First-principles data

Crystal, Space group, Functional, Result
RhNi2W, "Pnma, no. 62", r²SCAN, ε_2^inter(3 eV) 32; ε_2^inter(5 eV) 9.2
Pt7Pd2Ca2Sr, "R-3m, no. 166", r²SCAN, ε_2^inter(3 eV) 9.4; ε_2^inter(5 eV) 4.9
Zn3RhY2, "Cm, no. 8", r²SCAN, ε_2^inter(0.5 eV) 102; ε_2^inter(0.75 eV) 61; ε_2^inter(1 eV) 46; ε_2^inter(1.25 eV) 30; ε_2^inter(1.5 eV) 26; ε_2^inter(2 eV) 16
Y2PtSi3, Fmmm, r²SCAN, ε_2^inter(0.5 eV) 21; ε_2^inter(0.75 eV) 17; ε_2^inter(1 eV) 16; ε_2^inter(1.25 eV) 13; ε_2^inter(1.5 eV) 12; ε_2^inter(2 eV) 20
AgPd12Mg3, "P4/mmm, no. 123", r²SCAN, ε_2^inter(0.5 eV) 82; ε_2^inter(0.75 eV) 52; ε_2^inter(1 eV) 30; ε_2^inter(1.25 eV) 21; ε_2^inter(1.5 eV) 19; ε_2^inter(2 eV) 15
Ga2Ir2Ba2B, "C2/m, no. 12", r²SCAN, ε_2^inter(3 eV) 8.3; ε_2^inter(5 eV) 5.6
SnY8As3Te4, "R-3m, no. 166", r2SCAN+rVV10, ε_2^inter(3 eV) 8.3; ε_2^inter(5 eV) 9.9
Al4Ir5Ti, "P4/mmm, no. 123", r²SCAN, ε_2^inter(0.5 eV) 53; ε_2^inter(0.75 eV) 21; ε_2^inter(1 eV) 17; ε_2^inter(1.25 eV) 23; ε_2^inter(1.5 eV) 17; ε_2^inter(2 eV) 14